compound, symmetry, case, measured, functional, remark, result
MgZrAuAg intermetallic, F-43m, -, -, HSE06, -, mean density of states in a window of roughly ±0.2 eV centred on EF 0.362 states/eV per atom; average vF 5.813 10⁵ m/s; G_Hill 40.50 GPa; polycrystalline Young's modulus (Hill) 108.3 GPa; single-crystal elastic constant C11 140.8 GPa; single-crystal elastic constant C12 95.66 GPa
ZnScInSSe3, P1, -, -, mBJ, -, calculated bandgap energy 2.56 eV
Ag2CdGeS4, I-4, "(001) biaxial strain, ε = +2.25%", "unstrained Ag2CdGeS4 (orthorhombic, Pna2_1, Pna21): band gap = 2.32 eV", HSE06, -, calculated bandgap energy 1.95 eV
strontium rhodium oxide (SrRhO3), Imma, -, -, PET-OMat-S (machine-learned potential), without LO-TO splitting, ω_max(Γ) 582 cm^-1
Ca4Nb2O9, P63/m, -, -, r²SCAN, -, volume per atom 13.9 Å3/atom
Cu2ZnSnS3Se, P1, -1% axial strain in the [010] direction, -, r2SCAN+SOC, -, calculated bandgap energy 0.38 eV
Ta2Nb2CN, P3m1, "(0001) biaxial strain, ε = -1%", -, PET-MAD-S 1.6 (machine-learned potential), without LO-TO splitting, ω_max(Γ) 597 cm^-1
LaLuCu2O2Te2, P4mm, -, -, MACE-MPA-0 (machine-learned potential), -, G_Hill 15.85 GPa; polycrystalline Young's modulus (Hill) 44.21 GPa; single-crystal elastic constant C11 134.6 GPa; single-crystal elastic constant C12 37.42 GPa; single-crystal elastic constant C13 49.83 GPa; single-crystal elastic constant C33 93.07 GPa
YPt5Al2 intermetallic, I4/mmm, -, -, optB86b-vdW+U, -, calculated bandgap energy 0.00 eV
Hf4RhIn intermetallic, P4/mmm, "(001) biaxial strain, ε = +1.2%", -, PBEsol, -, frequency of the lowest Γ-point optical mode (negative values denote imaginary frequencies) 57.20 cm^-1
hexagonal diamond silicon, -, "+1.5% (0001) biaxial strain, out-of-plane dimension fixed", unstrained Si (phase not stated): smallest direct gap = 3.4 eV (4 K), HSE06, -, calculated minimum direct band gap 1.473 eV
TiMoZn4 intermetallic, P4/mmm, -, -, MACE-MPA-0 (machine-learned potential), doubtful: it relaxed to a cell whose proportions differ from the given one's by over 8%, volume per atom 14.6 Å3/atom